Sn$_5$SrTe$_6$ (space group C2/m) by mTASK (remark: doubtful) → mean electron effective mass 0.14 m_e
ScGaAl2N4 (space group P3m1) by SCAN → mean electron effective mass 0.97 m_e
Al$_3$In$_2$P$_5$ (space group R3m) by GGA-PBEsol → mean electron effective mass 0.35 m_e
Mg3BN3 (space group P63/m) by AM05 → mean electron effective mass 0.32 m_e
CdLiCsTe$_2$ (space group I$\bar{4}$m2) by MN15-L → mean electron effective mass 0.19 m_e
Sn3Ge2Si (space group Imm2) by HSE → mean electron effective mass 0.02 m_e
GaInCu$_2$O$_4$ (space group P$\bar{6}$m2) by GGA-PBEsol → mean electron effective mass 0.51 m_e
SnHfS$_4$ (space group I$\bar{4}$) by r²SCAN → mean electron effective mass 0.61 m_e
Cd$_3$HgS$_2$Te$_2$ (space group P3m1) by HSEsol → mean electron effective mass 0.09 m_e
GaSc2Al2N5 (space group C2) by HISS → mean electron effective mass 0.97 m_e
Al$_2$AgCuS$_2$Se$_2$ (space group P1) by HLE17 → mean electron effective mass 0.24 m_e
AcK$_2$SbSe$_4$ (space group P2/m) by r²SCAN (remark: doubtful) → mean electron effective mass 0.31 m_e
AgLaK$_2$I$_6$ (space group P$\bar{3}$m1) by GGA-PBEsol → mean electron effective mass 0.76 m_e
Al$_3$GaInAs$_5$ (space group Imm2) by DFT-LDA → mean electron effective mass 0.08 m_e
PbAl4Sb4S (space group R3m) by GGA-PBEsol → mean electron effective mass 0.45 m_e
Sn$_2$PtPdS$_8$ (space group P$\bar{1}$) by DFT-LDA (remark: doubtful: the gap is so narrow that the bands may be inverted) → mean electron effective mass 0.57 m_e
Ca4P2ClI (space group R-3m) by mBEEF → mean electron effective mass 0.53 m_e
HfLi$_2$I$_6$ (space group P$\bar{3}$1m) by DFT-LDA → mean electron effective mass 1.65 m_e
SnBa$_3$Te$_4$ (space group Pm$\bar{3}$m) by DFT-LDA → mean electron effective mass 0.14 m_e
Ti3Pt3Ge2Sn (space group I-4m2) by GGA-PBEsol (remark: doubtful) → mean electron effective mass 0.57 m_e
TlSnGaF6 (space group P3) by r2SCAN+rVV10 → mean electron effective mass 0.73 m_e
BiPTe$_2$I$_2$ (space group Pm) by N12 (remark: doubtful) → mean electron effective mass 0.25 m_e
InGaAlN3 (space group P3m1) by N12 → mean electron effective mass 0.16 m_e
Sn$_2$Zr$_3$S$_5$Se$_5$ (space group P3m1) by r2SCAN+rVV10 → mean electron effective mass 0.48 m_e
CdZn$_4$S$_5$ (space group I$\bar{4}$m2) by GGA-PBEsol → mean electron effective mass 0.16 m_e
AuAlSeS (space group Pma2) by vdW-DF3-opt1 → mean electron effective mass 0.43 m_e
ZnMg$_4$O$_5$ (space group R$\bar{3}$m) by GGA-PBEsol → mean electron effective mass 0.36 m_e
AuNa$_3$Se$_2$ (space group R$\bar{3}$c) by WC → mean electron effective mass 0.29 m_e
MgCaSrP$_2$ (space group Cmc2$_1$) by GGA-PBEsol → mean electron effective mass 0.33 m_e
LaSeF (space group P-6m2) by r²SCAN → mean electron effective mass 0.39 m_e
SbGa$_3$Se$_4$S$_2$ (space group Cm) by r²SCAN → mean electron effective mass 0.71 m_e
K$_2$Fr$_2$OI$_2$ (space group I4/mmm) by optPBE-vdW → mean electron effective mass 0.30 m_e